The (010) surface of TiVO4 (Cmmm) (9.9 Å film) was studied in DFT (PBE), where its E_vac − EF equals 5.35 eV.

Within DFT-LDA, the Mg5Pb(10-10) surface (P-62m, no. 189) (19.3 Å thick) is found to have an E_vac − EF of 3.59 eV.

Mn substituting for Ga in a sheet of NiGa2S4 (on 1 of 8 sublattice sites) was studied in DFT (r2SCAN) (remark: not the ground state; doubtful), where its E_vac − EF equals 5.80 eV.

Within DFT-LDA, the (100) surface of TiMoC (I-4m2) (6.3 Å film) is found to have an E_vac − EF of 4.26 eV.

A (001)-oriented film of Sr2VO4 (approximately 13 Å thick, with Ca on the outermost Sr sites) was studied in DFT-LDA, where its E_vac − EF equals 2.46 eV.

A free-standing 2D crystal of WSTe (P63mc, no. 186) (5L) was studied in PBE+D3(BJ) (remark: doubtful), where its E_vac − EF equals 3.14 eV.

Within optB86b-vdW, the PdCo2Si6(10-10) surface (P-3m1, no. 164) (9.8 Å thick) is found to have an E_vac − EF of 5.10 eV.

Within DFT (PBEsol), the Ni3In2Bi2(001) surface (C2/m, no. 12) (10.2 Å thick) is found to have an E_vac − EF of 3.97 eV.